DFT results

Ga2Al2As3Sb [R3m] by PET-OMAD-S (machine-learned potential) (remark: without LO-TO splitting) → highest zone-center phonon 354 cm⁻¹
NiCu$_{2}$ intermetallic [#139], ε_[110] = -2.4%, uniaxial by PET-OMAD-S (machine-learned potential) (remark: without LO-TO splitting) → highest zone-center phonon 256 cm⁻¹
Ti4NiGaC2 [P-6m2] by DFT (PBEsol) (remark: without LO-TO splitting) → highest zone-center phonon 636 cm⁻¹
ruthenium silicide (Ru$_{2}$Si) [#225], at 4 gigapascals by DFT (LDA) (remark: without LO-TO splitting) → highest zone-center phonon 424 cm⁻¹